{"compound": "CsRbSnBrCl3I2", "space_group": "C2, No. 5", "method": "SevenNet-0 (machine-learned potential)", "remark": "doubtful: the cell and its end members may not have kept one structure", "ΔH_mix relative to Cs2SnBrCl3I2 (Fmm2) and Rb2SnBrCl3I2 (Fmm2) [meV per atom]": -3.047}